Computed values

hybrid DFT (HSE06) predicts that O_i near the a-ZrO₂/a-Al₂O₃ interface (0.9 Å into the amorphous Al2O3 from interface 1, bonded to 2 Al + 1 Zr at charge +2, bonded to 3 Al at charge -2) (remark: one site in one model; a metastable level; not converged with the cell's size; its depth differs with its charge; this method missed its lab check; includes rebonding) has a Franck–Condon (vertical) transition level from charge -1 to -2, above Ev of a-ZrO₂ of 3.68 eV, a lattice relaxation energy following the vertical -1 → -2 transition of 2.34 eV and a ΔQ = (Σ mi ΔR_i²)^½ between charge states -1 and -2 of 14.7 amu^½ Å.